DFT results

compound	space group	system	theory	remark	result	measured
Cd2PI	P3m1	-2.4% biaxial strain in the (0001) plane, other dimensions held	rev-vdW-DF2	-	lowest zone-centre optic mode frequency (negative when imaginary) 24.73 cm⁻¹	-
B2 AlRu	Pm-3m	-3% uniaxial strain along [111]	PBEsol	-	lowest zone-centre optic mode frequency (negative when imaginary) 314.0 cm⁻¹	-
orthorhombic Ta₃HfSi₄	No. 25	-	PET-OMat-S (machine-learned potential)	-	lowest zone-centre optic mode frequency (negative when imaginary) 13.65 cm⁻¹	-
hexagonal SnMgNa₂	No. 194	-	BLYP	-	lowest zone-centre optic mode frequency (negative when imaginary) 56.88 cm⁻¹	-
trigonal LiNa₂F₃	No. 164	(0001) in-plane biaxial strain of +2%	PET-OMAD-S (machine-learned potential)	-	lowest zone-centre optic mode frequency (negative when imaginary) 90.40 cm⁻¹	-
trigonal Ta₂Ti₃	No. 156	-	PET-OMAD-S (machine-learned potential)	-	lowest zone-centre optic mode frequency (negative when imaginary) 20.97 cm⁻¹	-
α-GeTe	R3m	+1.5% uniaxial strain along [11-20]	PET-MAD-S 1.6 (machine-learned potential)	-	lowest zone-centre optic mode frequency (negative when imaginary) 101.1 cm⁻¹	-
trigonal AlYScN₃	No. 156	-	optB88-vdW	-	lowest zone-centre optic mode frequency (negative when imaginary) 142.5 cm⁻¹	-
Sn₂CO₂	-	sheet, under an in-plane biaxial strain of +1.5%	PBEsol	-	lowest zone-centre optic mode frequency (negative when imaginary) 112.5 cm⁻¹	-
YLuO3	R-3c	-	r2SCAN	-	lowest zone-centre optic mode frequency (negative when imaginary) -196.3 cm⁻¹	-
rhombohedral Zn₄Mg₃O₇	No. 160	R3m chemical order, 29% hetero-pairs	MACE-MPA-0 (machine-learned potential)	-	lowest zone-centre optic mode frequency (negative when imaginary) 48.38 cm⁻¹	-
tetragonal ZnMg₂O₃	No. 139	ε_[100] = +0.8%, uniaxial	PBEsol	-	lowest zone-centre optic mode frequency (negative when imaginary) 156.7 cm⁻¹	-
tetragonal BTO	-	+2.4% [001] uniaxial strain, lateral dimensions fixed	rigid-ion Morse (force field)	doubtful	lowest zone-centre optic mode frequency (negative when imaginary) 183.9 cm⁻¹	-
orthorhombic TiGa₃In₂Sb₆	No. 25	-	PET-OMat-S (machine-learned potential)	-	lowest zone-centre optic mode frequency (negative when imaginary) 29.81 cm⁻¹	-
ThO2	Pnma	-	PBEsol	-	lowest zone-centre optic mode frequency (negative when imaginary) 60.17 cm⁻¹; average ε∞ 5.500; directionally averaged long-wavelength refractive index 2.345	ThO2 (Fm-3m): electronic permittivity 4.3 (square of refractive index above lattice frequencies); ThO2 (thorianite, fluorite type, Fm-3m): refractive index 2.2 (at 589 nm, natural mineral, index varies)
monoclinic Zr₅TiN₆	No. 12	-	PET-MAD-S 1.6 (machine-learned potential)	-	lowest zone-centre optic mode frequency (negative when imaginary) 135.3 cm⁻¹	-
GeSiC2	R3m	-	BLYP	-	lowest zone-centre optic mode frequency (negative when imaginary) 210.2 cm⁻¹	-
tetragonal ZnCd₂MgSe₄	No. 82	-	PBE	-	lowest zone-centre optic mode frequency (negative when imaginary) 49.91 cm⁻¹	-
SnGe	P63mc	-	LDA	-	lowest zone-centre optic mode frequency (negative when imaginary) 39.87 cm⁻¹	-
rhombohedral trinickel diselenide	-	-	CHGNet 0.3.0 (machine-learned potential)	-	lowest zone-centre optic mode frequency (negative when imaginary) 95.04 cm⁻¹	-
monoclinic Fe₄Cr	No. 12	-	MEAM (force field)	-	lowest zone-centre optic mode frequency (negative when imaginary) 135.0 cm⁻¹	-
sulvanite-type copper tantalum selenide	-	ε_[111] = +0.8%, uniaxial	r2SCAN	-	lowest zone-centre optic mode frequency (negative when imaginary) 74.73 cm⁻¹; average ε∞ 6.550; directionally averaged long-wavelength refractive index 2.559; ne − no 0.008	-
cubic lanthanum hexaboride	No. 221	at the lattice parameters of EuB₆	r2SCAN	-	lowest zone-centre optic mode frequency (negative when imaginary) 190.8 cm⁻¹	-
coesite (silica)	-	(001) in-plane biaxial strain of -4.5%	PBEsol	-	lowest zone-centre optic mode frequency (negative when imaginary) 84.38 cm⁻¹	-